DFT results

Task: estimate the r²SCAN molecular dynamics result for a recoiling O atom in SiO2 (alpha-quartz phase, 2 bonds to Si, simulation cell of 180 atoms at 0 K, initial velocity roughly 3° from [11-20] and 22° from head-on to a bonded neighbour, O atom 4.9 Å forward along that line and 0.3 Å off it, one run with recoil energy 39.1 eV).
Answer: distance between the recoiling atom and its original site 2.59 fs into the recoil 0.54 Å, distance between the recoiling atom and its original site 3.66 fs into the recoil 0.71 Å, distance between the recoiling atom and its original site 5.53 fs into the recoil 0.91 Å, distance between the recoiling atom and its original site 8.81 fs into the recoil 1.18 Å, distance between the recoiling atom and its original site 13 fs into the recoil 1.56 Å and distance between the recoiling atom and its original site 18.38 fs into the recoil 2.06 Å